Relaxed structures from a DFT study of Cl on Se's site next to interstitial H in ZnSe (F-43m)

They can include metastable forms, forms that only their symmetry keeps from distorting, and reference structures, such as a clean host or a free molecule. Many lattices were held, and may come from another functional. Learned potentials proposed many of the starting structures, and made any amorphous part.

A supercell with the defect (1 Cl, 1 H, 31 Se and 32 Zn atoms), relaxed in r2SCAN:
65
Lattice="0 11.333 0 -11.333 0 0 0 0 11.333" pbc="T T T"
Zn -8.443 2.855 0.005
Zn -11.311 5.724 0.006
Zn -5.669 5.666 0.023
Zn -2.855 8.439 0.003
Zn -8.5 8.498 0.023
Zn -5.727 11.311 0.003
Se -9.863 1.392 1.34
Se -4.302 1.445 1.338
Se -1.442 4.304 1.34
Se -1.387 9.864 1.337
Se -7.05 4.253 1.466
Se -9.912 7.116 1.466
Se -4.25 7.054 1.463
Se -7.113 9.917 1.464
Zn -11.231 2.936 2.586
Zn -2.944 11.221 2.574
Zn -5.61 2.841 2.89
Zn -2.849 5.605 2.888
Zn -8.497 5.669 2.857
Zn -5.674 8.492 2.855
Zn -11.325 8.557 2.89
Zn -8.562 11.319 2.888
Cl -1.421 1.411 3.559
Se -7.084 1.419 4.234
Se -9.951 4.216 4.226
Se -1.416 7.084 4.233
Se -4.216 9.951 4.221
Se -7.083 7.083 4.279
Se -4.097 4.097 4.359
Se -10.069 10.069 4.359
Zn -5.604 5.602 5.628
Zn -2.837 8.485 5.649
Zn -8.564 8.562 5.629
Zn -5.682 11.33 5.648
Zn -8.489 2.833 5.654
Zn -0.002 5.678 5.653
Zn -0.23 0.229 5.945
Zn -2.604 2.603 5.945
H -1.397 1.436 6.165
Se -4.322 1.365 7.143
Se -9.841 1.467 7.149
Se -7.081 4.268 7.058
Se -1.367 4.326 7.149
Se -9.899 7.085 7.057
Se -4.264 7.086 7.057
Se -1.468 9.844 7.144
Se -7.081 9.902 7.057
Zn -11.282 2.885 8.541
Zn -5.702 2.851 8.5
Zn -8.485 5.682 8.491
Zn -2.852 5.702 8.501
Zn -11.315 8.464 8.5
Zn -5.683 8.484 8.491
Zn -8.464 11.314 8.501
Zn -2.885 11.282 8.539
Se -7.082 1.418 9.913
Se -1.414 1.42 9.874
Se -4.268 4.273 9.896
Se -7.081 7.086 9.933
Se -1.415 7.084 9.913
Se -9.894 9.899 9.895
Se -9.87 4.296 9.96
Se -4.291 9.876 9.958
Zn -2.836 2.834 11.277
Zn 0.001 11.331 11.276

A supercell with the defect (1 Cl, 1 H, 31 Se and 32 Zn atoms), relaxed in HSE06:
65
Lattice="0 11.333 0 -11.333 0 0 0 0 11.333" pbc="T T T"
Zn -8.439 2.857 0.006
Zn -11.31 5.725 0.005
Zn -5.671 5.666 0.023
Zn -2.858 8.436 0.005
Zn -8.501 8.496 0.022
Zn -5.729 11.309 0.005
Se -9.863 1.391 1.341
Se -4.303 1.447 1.337
Se -1.443 4.304 1.341
Se -1.387 9.864 1.336
Se -7.051 4.253 1.469
Se -9.913 7.116 1.468
Se -4.254 7.051 1.467
Se -7.116 9.913 1.467
Zn -11.23 2.937 2.589
Zn -2.947 11.22 2.576
Zn -5.606 2.845 2.89
Zn -2.851 5.604 2.889
Zn -8.497 5.67 2.859
Zn -5.68 8.487 2.859
Zn -11.322 8.561 2.889
Zn -8.563 11.316 2.888
Cl -1.423 1.409 3.562
Se -7.083 1.416 4.23
Se -9.949 4.216 4.228
Se -1.416 7.083 4.23
Se -4.22 9.946 4.22
Se -7.088 7.081 4.285
Se -4.097 4.097 4.363
Se -10.071 10.071 4.363
Zn -8.483 2.831 5.649
Zn -5.604 5.603 5.63
Zn -0.001 5.683 5.649
Zn -2.837 8.482 5.644
Zn -8.566 8.565 5.631
Zn -5.683 11.329 5.645
Zn -0.224 0.225 5.943
Zn -2.61 2.611 5.943
H -1.393 1.441 6.17
Se -4.324 1.365 7.142
Se -9.838 1.468 7.147
Se -7.081 4.266 7.058
Se -1.366 4.33 7.147
Se -9.9 7.085 7.058
Se -4.264 7.085 7.057
Se -1.469 9.843 7.141
Se -7.081 9.902 7.058
Zn -11.28 2.888 8.534
Zn -5.697 2.853 8.501
Zn -8.482 5.683 8.487
Zn -2.853 5.701 8.502
Zn -11.315 8.468 8.501
Zn -5.683 8.482 8.488
Zn -8.464 11.314 8.502
Zn -2.886 11.281 8.535
Se -7.081 1.418 9.913
Se -1.413 1.42 9.868
Se -4.268 4.272 9.899
Se -7.081 7.084 9.933
Se -1.415 7.084 9.913
Se -9.894 9.898 9.898
Se -9.869 4.297 9.959
Se -4.293 9.874 9.96
Zn 0 0.001 11.274
Zn -2.832 2.833 11.275

A supercell with the defect (1 Cl, 1 H, 31 Se and 32 Zn atoms), relaxed in PBEsol:
65
Lattice="0 11.333 0 -11.333 0 0 0 0 11.333" pbc="T T T"
Zn -8.444 2.856 0.008
Zn -11.31 5.723 0.008
Zn -5.67 5.665 0.022
Zn -2.856 8.44 0.005
Zn -8.502 8.497 0.023
Zn -5.726 11.311 0.005
Se -9.863 1.39 1.341
Se -4.302 1.448 1.337
Se -1.443 4.304 1.341
Se -1.385 9.864 1.336
Se -7.05 4.253 1.466
Se -9.913 7.116 1.467
Se -4.252 7.053 1.463
Se -7.113 9.914 1.463
Zn -11.238 2.928 2.59
Zn -2.943 11.224 2.572
Zn -5.609 2.845 2.89
Zn -2.854 5.606 2.887
Zn -8.499 5.667 2.857
Zn -5.679 8.488 2.856
Zn -11.321 8.558 2.89
Zn -8.56 11.313 2.887
Cl -1.426 1.407 3.561
Se -7.083 1.417 4.231
Se -9.95 4.216 4.226
Se -1.416 7.083 4.231
Se -4.22 9.946 4.216
Se -7.086 7.08 4.281
Se -4.1 4.1 4.363
Se -10.066 10.067 4.362
Zn -5.606 5.605 5.632
Zn -2.84 8.483 5.643
Zn -8.562 8.56 5.632
Zn -5.684 11.326 5.643
Zn -8.486 2.832 5.65
Zn -0.002 5.68 5.65
Zn -0.22 0.22 5.949
Zn -2.613 2.614 5.95
H -1.383 1.451 6.151
Se -4.323 1.364 7.142
Se -7.081 4.267 7.059
Se -9.9 7.085 7.059
Se -4.264 7.087 7.058
Se -1.469 9.844 7.142
Se -7.08 9.903 7.058
Se -9.838 1.467 7.15
Se -1.366 4.328 7.151
Zn -11.281 2.885 8.539
Zn -5.7 2.852 8.502
Zn -8.484 5.683 8.49
Zn -2.852 5.704 8.504
Zn -11.315 8.466 8.502
Zn -5.684 8.483 8.491
Zn -8.463 11.315 8.504
Zn -2.885 11.282 8.536
Se -7.082 1.419 9.915
Se -1.414 1.42 9.87
Se -4.267 4.273 9.896
Se -7.082 7.085 9.933
Se -1.415 7.085 9.915
Se -9.894 9.9 9.896
Se -9.87 4.297 9.96
Se -4.29 9.876 9.958
Zn 0 0.001 11.275
Zn -2.833 2.834 11.276

A supercell with the defect (1 Cl, 1 H, 31 Se and 32 Zn atoms), relaxed in RPBE:
65
Lattice="0 11.333 0 -11.333 0 0 0 0 11.333" pbc="T T T"
Zn -8.438 2.858 0.01
Zn -11.308 5.728 0.01
Zn -5.672 5.666 0.026
Zn -2.859 8.432 0.008
Zn -8.501 8.494 0.026
Zn -5.735 11.307 0.008
Se -9.863 1.388 1.339
Se -4.303 1.452 1.331
Se -1.446 4.303 1.34
Se -1.381 9.863 1.331
Se -7.049 4.254 1.474
Se -9.912 7.117 1.475
Se -4.254 7.051 1.472
Se -7.116 9.912 1.472
Zn -11.227 2.939 2.59
Zn -2.954 11.213 2.565
Zn -5.601 2.847 2.892
Zn -2.855 5.598 2.89
Zn -8.502 5.664 2.868
Zn -5.678 8.488 2.867
Zn -11.32 8.565 2.892
Zn -8.569 11.311 2.891
Cl -1.427 1.406 3.583
Se -7.083 1.417 4.223
Se -9.954 4.213 4.236
Se -1.416 7.083 4.223
Se -4.216 9.95 4.223
Se -7.087 7.079 4.289
Se -4.084 4.085 4.37
Se -10.082 10.082 4.369
Zn -5.684 -0.001 5.642
Zn -5.597 5.597 5.624
Zn -2.834 8.482 5.642
Zn -8.57 8.57 5.624
Zn -8.48 2.828 5.65
Zn -0.005 5.686 5.65
Zn -0.231 0.231 5.926
Zn -2.603 2.603 5.927
H -1.385 1.449 6.197
Se -4.325 1.367 7.138
Se -9.835 1.464 7.144
Se -7.079 4.27 7.055
Se -1.369 4.332 7.145
Se -9.898 7.088 7.055
Se -4.266 7.088 7.052
Se -1.467 9.842 7.139
Se -7.078 9.901 7.052
Zn -11.275 2.891 8.531
Zn -5.7 2.856 8.501
Zn -8.484 5.683 8.487
Zn -2.857 5.705 8.5
Zn -11.311 8.467 8.501
Zn -5.685 8.482 8.489
Zn -8.461 11.309 8.499
Zn -2.891 11.276 8.532
Se -7.082 1.419 9.913
Se -1.412 1.421 9.857
Se -4.268 4.276 9.898
Se -7.082 7.085 9.934
Se -1.415 7.084 9.913
Se -9.891 9.898 9.898
Se -9.868 4.299 9.962
Se -4.295 9.872 9.963
Zn -0.003 0.005 11.267
Zn -2.828 2.831 11.267
